Computed values

| Compound | Space group | Functional | Mixing enthalpy (reference states: Si and Ge, both in space group Ia-3) [meV per atom] |
|---|---|---|---|
| SiGe | Iba2 | PET-MAD-S 1.6 (machine-learned potential) | 16.30 |
| SiGe7 | R3 | PET-OMAD-S (machine-learned potential) | 6.791 |